Simulation summary

compound	system	functional	remark	principal ¹¹⁵In hyperfine value (smallest in size) [MHz]	principal ¹¹⁵In hyperfine value (middle in size) [MHz]	principal ¹¹⁵In hyperfine value (largest in size) [MHz]
c-In<sub>2</sub>O<sub>3</sub>	point defect Pd<sub>In</sub>, charge 0, spin 1/2, on the In site with 6 O at a mean 2.18 Å, about Ci symmetry, nucleus: In with 6 O at 2.12 to 2.23 Å, 3.81 Å from the atom with the most spin, mean of 2 alike	HSE	the isotropic part lacks core polarization	6.87	7.27	8.28